First-principles data

The initial uptake of MoOF4 after the inhibitor acetylacetone (enol) (100 Pa; a full layer wherever it stays) on Mo(110) (bare) against a-Si3N4 terminated by NH2 at 4.3 per nm² and NH at 4.3 per nm² (precursor pressure at the surface 10 Pa) was studied in transition-state theory on r²SCAN+rVV10 (no better than guessing on published processes) (remark: this method missed its lab check on sticking probabilities; first steps on ideal surfaces, not a film's selectivity; one patch of a glass that a learned potential made; the limits are for a further step that takes 1 s or no time; the slab has a lower form; this approach missed its lab check on selectivity; uptake on Mo(110) is rough), where its lower limit of log_10[R_uptake(Mo(110))/R_uptake(Si3N4)] at 250 °C equals -6.0, its lower limit of log_10[R_uptake(Mo(110))/R_uptake(Si3N4)] at 400 °C equals -8.3, its lower limit of log_10[R_uptake(Mo(110))/R_uptake(Si3N4)] at 550 °C equals -3.5, its upper limit of the log10 uptake-rate ratio Mo(110)/Si3N4 at 250 °C equals 0.0, its upper limit of the log10 uptake-rate ratio Mo(110)/Si3N4 at 400 °C equals -0.9 and its upper limit of the log10 uptake-rate ratio Mo(110)/Si3N4 at 550 °C equals 5.0.